HSE06 run on an interstitial H2 molecule in amorphous InGaZnO4 (cooled at 270 K/ps), Fermi level at the conduction band minimum, against H2 gas (remark: a learned potential made the glass; not checked against measurements) finished: standard deviation over sites beside voids of the formation energy (charge 0, where H2 stays whole) = 0.13 eV